DFT results

Formula	System	Theory	Remark	n-type barrier-height shift at the top interface compared with the unmodified one [eV]
a shorted capacitor of wurtzite Al0.67Sc0.33N (0001) between Mo(110) electrodes	8 cation planes thick, ordered alloy with zigzag chains of the rarer cation, bcc Mo strained to fit the film, abrupt single-domain model, with Al in place of the metal of the electrode's first plane at its top interface, polarized away from the top interface	PBEsol on r²SCAN+rVV10 geometries	not checked against measurements; an electrode reconstructed	-0.31